Calculated properties

Compound; Space group; Functional; CBM effective mass [m_0]
Zn2CdTe3; No. 36; PBEsol; 0.08